Computed values

[r²SCAN on r²SCAN+rVV10 geometries] a free-standing (001) film of 6 cation layers cut from monoclinic (P21/c) ZrO2, 2×1 cell, bare, doped with 1 Ba for Zr and 1 O vacancy per 54 Å² cell, dopants in the second cation layer (remark: the same calculation in r2SCAN+rVV10 missed its lab check; includes a lasting rearrangement of the host; the doped film is only metastable with the dopants in the middle): segregation energy from the film's middle (negative if favorable) = -0.846 eV per Ba
[PBEsol on r²SCAN+rVV10 geometries] freestanding Hf0.5Zr0.5O2 membrane with (001) faces and 6 cation layers, derived from the monoclinic P21/c polymorph, Hf and Zr alternating by plane, 2×1 in-plane cell, bare surfaces, substitutional Ba on Hf (1) and O vacancies (1) per 53 Å² cell, dopants in the subsurface cation layer at the face with the lower undoped vacuum level (remark: the same calculation in r2SCAN+rVV10 missed its lab check): segregation energy from the film's middle (negative if favorable) = -1.095 eV per Ba